* HfO<sub>2</sub> (Pca2<sub>1</sub>), tantalum replacing hafnium adjacent to nitrogen replacing oxygen, charge +1, spin 1/2, on the O site with 3 Hf at a mean 2.10 Å, about C1 symmetry, nucleus: O with 1 Ta at 2.14 Å and 3 Hf at 2.16 to 2.28 Å, 2.63 Å from the atom with the most spin: r2SCAN on HSE06 geometries (remark: the electron may be partly the host's own; in a test radical the isotropic part was over 25% off the all-electron value) ¹⁷O isotropic hyperfine coupling constant -19.4 MHz, anisotropic ¹⁷O hyperfine coupling constant b (A∥ = a + 2b) -7.71 MHz
* sapphire (Al<sub>2</sub>O<sub>3</sub>), molybdenum replacing aluminum, charge +2, spin 1/2, about C1 symmetry, nucleus: O with 3 Al at 1.89 to 2.05 Å and 1 Mo at 1.93 Å, 1.93 Å from the atom with the most spin: PBEsol on HSE06 geometries ¹⁷O isotropic hyperfine coupling constant 0.44 MHz, anisotropic ¹⁷O hyperfine coupling constant b (A∥ = a + 2b) -11.8 MHz, C<sub>Q</sub>(¹⁷O) 2.80 MHz, net spin within the atom's Voronoi cell 0.079 electrons